First-principles data

C2INO (space group P-1) (at 4 GPa) was studied in rVV10, where its lowest optical phonon frequency at Γ (imaginary shown as negative) equals 46.00 1/cm.